Calculated properties

According to MACE-MPA-0 (machine-learned potential), Y₃Sc₂GaN₆ (Pmm2) has a formation energy of -1.43 eV/atom.

At the LDA level, WAu₄ (I4/m) (remark: doubtful: it includes the strain energy of another functional's geometry) shows a formation energy of 0.38 eV/atom.

According to r2SCAN, ScMnSi (P4/nmm) has a formation energy of -0.66 eV/atom.

According to HSE06, Mo₂NiCuAl₆ (Amm2) (remark: doubtful: it includes the strain energy of another functional's geometry) has a formation energy of -0.21 eV/atom.

At the LDA level, TiVGe₂Si₂ (F222) shows a formation energy of -0.46 eV/atom.

According to PET-OMat-S (machine-learned potential), EuAuP (I-4m2) has a formation energy of -0.90 eV/atom.

At the r2SCAN level, Ti₂Tl₃ (Fdd2) shows a formation energy of 0.18 eV/atom.

At the r2SCAN level, Sn₅S₂SeTe₂ (R-3m) shows a formation energy of -0.33 eV/atom.

At the r2SCAN level, Hf₂Ti₂Hg₂AlGa (Pmm2) shows a formation energy of -0.27 eV/atom.

At the r²SCAN+SOC level, PbSnS2 (P4/mmm) shows a formation energy of -0.48 eV/atom.

According to RPA@r²SCAN, KIrSe₂ (R-3m) has a formation energy of -0.75 eV/atom.

According to r2SCAN, CaFeSn₂ (Cmcm) has a formation energy of -0.16 eV/atom.

At the r2SCAN level, ordered Hf₀.₅Zr₀.₅Ga (P2₁/c) shows a formation energy of -0.67 eV/atom.

According to PBEsol, HfZrW2Si2 (Amm2) has a formation energy of -0.17 eV/atom.

According to r²SCAN+D3(BJ), C₃H₅NSe₂ (P-1) has a formation energy of -0.02 eV/atom.

At the PET-OMat-S (machine-learned potential) level, Pd₃PtNi₆ (Cm) (Cm order with 41% unlike pairs) shows a formation energy of 0.00 eV/atom.

According to PBEsol, SrCaSiO4 (Cmcm) has a formation energy of -3.00 eV/atom.

According to vdW-DF3-opt1, GeSb4STe6 (P-3m1) has a formation energy of -0.16 eV/atom.

According to PBEsol, Ba₄PtSI₂ (P2/m) has a formation energy of -1.53 eV/atom.

According to r2SCAN, Ru₃Co₄Ni (Pm) (remark: doubtful: it includes the strain energy of another functional's geometry) has a formation energy of 0.19 eV/atom.

At the r2SCAN level, CoCu₆ (Fmmm) shows a formation energy of 0.07 eV/atom.

At the r2SCAN level, LiZrRhSn (F-43m) shows a formation energy of -0.83 eV/atom.

At the MACE-MPA-0 (machine-learned potential) level, InAl₂BAs₄ (Cm) shows a formation energy of -0.11 eV/atom.

According to PET-OMat-S (machine-learned potential), NiSi₂P₃ (Cm) has a formation energy of -0.23 eV/atom.

In experiments on Ni2P (P-62m), the formation enthalpy is -44 kcal/mol, or -0.636 eV/atom (298 K). According to r2SCAN, Ni2P (I4/mcm) has a formation energy of -0.28 eV/atom.

At the MACE-MPA-0 (machine-learned potential) level, TiRu₆Si₅ (Cmmm) shows a formation energy of -0.73 eV/atom.

According to PBEsol, MnFe3Al2 (Cmmm) has a formation energy of -0.23 eV/atom.

At the r2SCAN level, Ca₂Y₂O₄IBr (P4mm) shows a formation energy of -3.17 eV/atom.

At the LDA level, UWB₄ (Cmmm) (remark: doubtful: it includes the strain energy of another functional's geometry) shows a formation energy of -0.49 eV/atom.

According to r2SCAN, LaCoSi2 (Cmcm) has a formation energy of -0.70 eV/atom.

According to r2SCAN, CoNiSe₃ (R-3) has a formation energy of -0.29 eV/atom.

According to r2SCAN, LaTiNbO6 (P-31c) has a formation energy of -3.38 eV/atom.